O at an interstitial site in a-InGaZnO4, at a site where it rests at charge 0 as a peroxide ion, with O bonded to In at 2.24 Å, In at 2.25 Å, In at 2.30 Å, and O bonded to Ga at 2.09 Å, Ga at 2.32 Å; DFT (r2SCAN) (remark: a learned potential made the glass; not checked against measurements, and a related check on crystals missed; a single hole may be bound too weakly; one site in one model); E_CBM - E(0/1-): 0.76 eV; E_CBM - E(1-/2-): 0.85 eV; E(0/1-) - E_VBM: 0.49 eV; E(1-/2-) - E_VBM: 0.40 eV